NbWS3Te (space group P3m1, trigonal), ε_biax = +3% in the (0001) plane | PBE+D3(BJ) | density of states N(E) averaged over approximately EF ± 0.2 eV 0.754 states/eV per atom | E_strained − E_unstrained 5.817 meV/atom | avg. in-plane stress (+ = tension) 2.397 GPa